{"formula": "V-Ru compound V₃Ru", "sg": "Cmcm", "case": "Ta_{V} center (site 1 of 2), Ta doping level: 16.7%", "xc": "DFT-HSE06", "density of states N(E) averaged over approximately EF ± 0.4 eV [states/eV per atom]": 0.468}
{"formula": "Cu₂InAlO₄ (copper indium aluminum oxide)", "sg": "Imm2", "case": "Ge_{In} center, 1-in-4 replacement", "xc": "DFT-r2SCAN", "a-axis length [Å]": 3.031, "b [Å]": 22.84, "unit cell dimension c [Å]": 5.352, "mean distance between the dopant and its 6 nearest neighbours [Å]": 2.058, "volumetric strain based on volume per atom [%]": -1.549}
{"formula": "Ga₄In₈Sb₅P₇", "sg": "C2", "xc": "DFT-HSE06", "me* [mₑ]": 0.06}
{"formula": "Ba₃HfZrO₇ (barium hafnium zirconium oxide)", "sg": "Cmcm", "xc": "DFT-r2SCAN", "ρ [g/cm³]": 6.907, "average distance from each atom to its closest neighbor [Å]": 2.251, "a-axis length [Å]": 5.915, "b [Å]": 21.82, "unit cell dimension c [Å]": 5.915, "avg. distance from Hf to its 6 NNs [Å]": 2.082}
{"formula": "ferroelectric orthorhombic HfO₂", "case": "Mg_{Hf} center, 1-in-8 replacement", "xc": "DFT-r2SCAN", "a-axis length [Å]": 5.159, "b [Å]": 5.036, "unit cell dimension c [Å]": 5.085, "mean distance between the dopant and its 7 nearest neighbours [Å]": 2.177, "volumetric strain based on volume per atom [%]": 0.264}
{"formula": "Sc-Pt-Ni-Ga compound ScPtNiGa", "sg": "P6₃mc", "case": "(10-10) facet, 14.4-Å-thick slab", "xc": "SOGGA", "density of states N(E) averaged over approximately EF ± 0.2 eV [states/eV per atom]": 0.617}
{"formula": "Mo2SeTe3", "sg": "Cm", "case": "sheet, 3 layers", "xc": "r2SCAN+rVV10", "remark": "doubtful", "EA [eV]": 4.60}
{"formula": "Cu6Zn5Al", "sg": "Cmmm", "xc": "r2SCAN+rVV10", "heat of formation [eV per atom]": -0.14}
{"formula": "LaNbMnGe₂ (lanthanum niobium manganese germanide)", "sg": "I-4m2", "case": "(1 0 0) facet, 8.1-Å-thick slab", "xc": "BEEF-vdW", "remark": "doubtful: it includes the strain energy of another functional's geometry", "surface energy per unit area [J/m²]": 1.60}
{"formula": "Ca₇CuPt₂O₁₂ (calcium copper platinum oxide)", "sg": "C2", "case": "Ir_{Pt} center, 1-in-4 replacement", "xc": "DFT-r2SCAN", "net spin magnetisation per cell [Bohr magnetons]": 3, "largest single-site spin moment (m_max) [Bohr magnetons]": 0.624}
{"formula": "In2PBi", "sg": "I-42d", "case": "neutral In vacancy, 32-atom cell, from the pure elements", "xc": "DFT-r2SCAN", "remark": "doubtful", "E_form [eV]": 2.60}
{"formula": "V-W-Cr compound VW₂Cr₃", "sg": "P4/mmm", "case": "(1 0 1) facet, 11.2-Å-thick slab", "xc": "OFR2", "density of states N(E) averaged over approximately EF ± 0.2 eV [states/eV per atom]": 0.796}
{"formula": "Nb₃MoAl₂C₂ (niobium molybdenum aluminum carbide)", "sg": "P3m1", "case": "vanadium-for-Nb substitution (site 1 of 3), 1-in-12 replacement", "xc": "N12", "substitution energy [eV]": 0.34}
{"formula": "Li2O", "sg": "P42/mnm", "case": "(001) surface, 4.6 Å film", "xc": "SevenNet-0 (machine-learned potential)", "surface energy per unit area [J/m²]": 1.09}
{"formula": "Sr₂Zn₃Ga₄Si (strontium zinc gallium silicide)", "sg": "P-4m2", "case": "Va_{Ga}⁰ center (site 3 of 3), 30 atoms per supercell, pure elements as reference", "xc": "optPBE-vdW", "remark": "doubtful: it includes the strain energy of another functional's geometry", "E_form [eV]": 0.83}
{"formula": "SrHfO₃ (strontium hafnium oxide)", "sg": "R-3", "case": "Va_{O}⁰ center, 30-site supercell", "experiment": "undoped SrHfO3 (cubic perovskite, Pm-3m): band gap 6.1 eV", "xc": "evGW0@r2SCAN", "remark": "doubtful", "computed largest energy gap near the Fermi level [eV]": 3.133}
{"formula": "Au-Ag-Al compound Au₅Ag₂Al", "sg": "Pbam", "case": "(1 0 0) facet, 14.0-Å-thick slab", "xc": "EAM (force field)", "surface energy per unit area [J/m²]": 1.23}
{"formula": "PtLa₈As₃Te₄", "sg": "R-3m", "xc": "HSE03", "density of states N(E) averaged over approximately EF ± 0.4 eV [states/eV per atom]": 0.529}
{"formula": "Rh-Sn compound RhSn₂", "sg": "I4/mcm", "case": "Hf_{Rh} center, 1-in-8 replacement", "xc": "AM05", "density of states N(E) averaged over approximately EF ± 0.4 eV [states/eV per atom]": 0.421}
{"formula": "Ag₂InYBa₂S₂Se₄", "sg": "C2/m", "xc": "DFT-PBEsol", "remark": "doubtful: the cell and its end members may not have kept one structure", "BaYAgSSe₂–BaInAgSSe₂ mixing energy (Cmcm endmembers as reference) [meV per atom]": 1.408}
{"formula": "La₂H₂Cl₃I", "sg": "P3m1", "case": "Laᵢ⁰ center, 32 atoms per supercell, pure elements as reference", "xc": "HSE06+D3(BJ)", "remark": "doubtful: it includes the strain energy of another functional's geometry", "E_form [eV]": 1.59}
{"formula": "spinel Co₂ZnO₄", "case": "Zn_{Co}⁰ center, 28-site supercell", "xc": "WC", "net spin magnetisation per cell [Bohr magnetons]": 1, "largest single-site spin moment (m_max) [Bohr magnetons]": 0.227}
{"formula": "HfGeO₄", "sg": "P-42₁m", "case": "(1 0 0) facet, 11.6-Å-thick slab", "xc": "DFT (LDA)", "computed lowest direct bandgap [eV]": 2.854}
{"formula": "Cd₄ZnSeS₄", "sg": "P1", "xc": "PET-MAD-S 1.6 (machine-learned potential)", "volume [A^3/atom]": 24.7}
{"formula": "TaAs (tantalum arsenide)", "sg": "I4₁md", "case": "Cd_{Ta} center, Cd doping level: 5.56%", "xc": "DFT-r2SCAN", "a-axis length [Å]": 3.459, "unit cell dimension c [Å]": 11.75, "mean distance between the dopant and its 6 nearest neighbours [Å]": 2.713, "volumetric strain based on volume per atom [%]": 1.287}
{"formula": "Zr4NbC5", "sg": "R-3m", "case": "neutral C vacancy (site 2 of 3), 30-atom cell", "xc": "r2SCAN+D3(BJ)", "density of states N(E) averaged over approximately EF ± 0.4 eV [states/eV per atom]": 0.233}
{"formula": "Sr₂RuGaN (strontium ruthenium gallium nitride)", "sg": "P4/mmm", "case": "Va_{N}⁰ center, 30 atoms per supercell, pure elements as reference", "xc": "MACE-MPA-0 (machine-learned potential)", "E_form [eV]": 2.76}
{"formula": "Y-Cu-Zn compound Y₃Cu₄Zn₂", "sg": "C2/m", "case": "(1 1 0) facet, 7.8-Å-thick slab", "xc": "HISS", "vacuum work function [eV]": 3.50}
{"formula": "lacunar spinel GaMo₄Se₈", "case": "Fe_{Ga} center, 1-in-4 replacement", "xc": "DFT-r2SCAN", "substitution energy [eV]": 1.13}
{"formula": "MoVPt₂Se₈ (molybdenum vanadium platinum selenide)", "sg": "P2", "xc": "rev-vdW-DF2", "density of states N(E) averaged over approximately EF ± 0.4 eV [states/eV per atom]": 0.416, "spin polarisation of the electronic states near the Fermi level [%]": -8.19, "largest single-site spin moment (m_max) [Bohr magnetons]": 0.613}
{"formula": "LiNbO3-type TiZnO₃", "sg": "R3c", "case": "Re_{Zn} center, 1-in-8 replacement", "xc": "DFT-PBEsol", "remark": "doubtful: two programs disagree under PBEsol", "largest single-site spin moment (m_max) [Bohr magnetons]": 0.722}
{"formula": "Y-Cu-Al compound YCuAl₂", "sg": "C2/m", "case": "Va_{Cu}⁰ center (site 2 of 2), 36 atoms per supercell, pure elements as reference", "xc": "DFT-r2SCAN", "E_form [eV]": 1.06}